## Mg3Pd4Sb [R-3m, #166], neutral magnesium vacancy (8-fold site), 32-atom supercell
hybrid DFT (HSE06) results
electronic density of states near the Fermi level (within about 0.4 eV): 0.236 states/eV per atom

## SiTa2 [I4/mcm, #140], magnesium dopant on a silicon site, 1-in-8 replacement
DFT-PBEsol results
electronic density of states near the Fermi level (within about 0.4 eV): 0.614 states/eV per atom

## Pt5SSe8Te [P3m1], neutral Se-on-Pt antisite (site 1 of 5), 45-atom cell
HSE06+D3(BJ) results
electronic density of states near the Fermi level (within about 0.4 eV): 0.158 states/eV per atom

## B2 PdCu [Pm-3m], Al substituting for Cu, 1 in 16
r2SCAN+SOC results
electronic density of states near the Fermi level (within about 0.4 eV): 0.573 states/eV per atom

## MgPtTe [F-43m], Se substituting for Te, 1 in 8
v2-sregTM results
electronic density of states near the Fermi level (within about 0.4 eV): 0.178 states/eV per atom

## CGe4Si [I-4m2, #119], neutral antisite silicon on the germanium sublattice (next to 2 Ge and 2 Si), 30-atom supercell
HISS results
electronic density of states near the Fermi level (within about 0.4 eV): 0.008 states/eV per atom

## SrNi4In2 [I4/mcm], Al substituting for In, 1 in 8
rev-vdW-DF2 results
electronic density of states near the Fermi level (within about 0.4 eV): 0.837 states/eV per atom

## Mn5Si3-type Si3Y5, cadmium dopant on a silicon site, 8.33% Cd doping
DFT-PBEsol results
electronic density of states near the Fermi level (within about 0.4 eV): 0.759 states/eV per atom

## InBi4Te7 [P-3m1], W substituting for Bi (site 1 of 2), 25% W
optB88-vdW results
electronic density of states near the Fermi level (within about 0.4 eV): 0.494 states/eV per atom

## NbW3S8 [Pm], Bi substituting for S (site 7 of 8), 1 in 32
rev-vdW-DF2 results
electronic density of states near the Fermi level (within about 0.4 eV): 0.274 states/eV per atom

## 1T-Se2V [P-3m1, #164], scandium dopant on a vanadium site, 1-in-9 replacement
r2SCAN+D3(BJ) results
electronic density of states near the Fermi level (within about 0.4 eV): 0.486 states/eV per atom
spin polarization near EF: 67.11 %
cell spin magnetic moment: 8.196 μB
max. atomic spin moment ms: 1.364 μB

## Ti13Ni2 [P-1]
DFT (LDA) results
electronic density of states near the Fermi level (within about 0.4 eV): 1.357 states/eV per atom